formula & case & method & remark & thermochemical reaction threshold ΔE(0 K) [eV] \\
\hline
dissociative electron attachment to gas-phase Rh(NH₂)(OAc)₂ producing Rh(OAc)₂⁻ and NH₂ & - & r2SCAN-D4//ωB97X-D3(BJ) & not checked against measurements & 0.58 \\
dissociative electron attachment to gas-phase Al(GeH₃)Cl₂ producing AlCl₂⁻ and GeH₃ & - & r2SCAN-D4//ωB97X-D3(BJ) & not checked against measurements & 0.69 \\
the gas-phase dissociative electron attachment e⁻ + PH(CF3) → P(CF3) + H⁻ & - & r2SCAN-D4//ωB97X-D3(BJ) & not checked against measurements & 2.57 \\
the gas-phase dissociative electron attachment e⁻ + TeO2Br → TeO2 + Br⁻ & - & PBE0-D3(BJ)//ωB97X-D3(BJ) & not checked against measurements & -2.27 \\
gas-phase ion-pair formation e⁻ + Zn(nPr) → Zn⁺ + nPr⁻ + e⁻ & - & PBE0-D3(BJ)//ωB97X-D3(BJ) & not checked against measurements & 9.99 \\
gas-phase dissociative ionization e⁻ + WO2(OH)(OtBu) → WO2(OH)⁺ + OtBu + 2 e⁻ & - & r2SCAN-D4//ωB97X-D3(BJ) & not checked against measurements & 13.85 \\
dissociative electron attachment to gas-phase MoO₂(OH) producing MoO₂⁻ and OH & - & PBE0-D3(BJ)//ωB97X-D3(BJ) & not checked against measurements & 2.71 \\
dissociative ionization of gaseous FeF₂(CO)₂ by electron impact to give FeF₂(CO) + CO⁺ + 2 e⁻ & - & r2SCAN-D4//ωB97X-D3(BJ) & not checked against measurements & 14.56 \\
gas-phase dissociative electron attachment e⁻ + AlCl2(NMe2) → AlCl(NMe2) + Cl⁻ & - & B2GP-PLYP-D3(BJ)//ωB97X-D3(BJ) & not checked against measurements & 1.54 \\
F⁻ formation from gaseous AlF(NH₂)₂ by electron-induced ion-pair dissociation, leaving Al(NH₂)₂⁺ & - & ωB97M-V//ωB97X-D3(BJ) & not checked against measurements & 10.09 \\
gas-phase dissociative electron attachment e⁻ + Zr(OtBu)4 → Zr(OtBu)3⁻ + OtBu & - & B2GP-PLYP-D3(BJ)//ωB97X-D3(BJ) & not checked against measurements & 4.83 \\
gas-phase dissociative electron attachment e⁻ + Cu(nacnac)(PH3) → Cu(PH3) + nacnac⁻ & nacnac: N,N'-dimethyl-2,4-pentanediiminato & ωB97M-V//ωB97X-D3(BJ) & not checked against measurements & 2.42 \\
gas-phase ion-pair formation e⁻ + HfMeF3 → HfMeF2⁺ + F⁻ + e⁻ & - & PBE0-D3(BJ)//ωB97X-D3(BJ) & not checked against measurements & 11.02 \\
ZrCl₂Br + Cl⁺ + 2e⁻ channel in the electron ionization of gas-phase ZrCl₃Br & - & PBE0-D3(BJ)//ωB97X-D3(BJ) & not checked against measurements & 17.83 \\
gas-phase dissociative ionization e⁻ + nBuNH2 → NH2CH2CH2⁺ (rearranged) + C2H5 + 2 e⁻ & parent molecule: butylamine & r2SCAN-D4//ωB97X-D3(BJ) & - & 8.67 \\
I⁻ formation from gaseous GeBrI₃ by electron-induced ion-pair dissociation, leaving GeBrI₂⁺ & - & r2SCAN-D4//ωB97X-D3(BJ) & not checked against measurements & 7.04 \\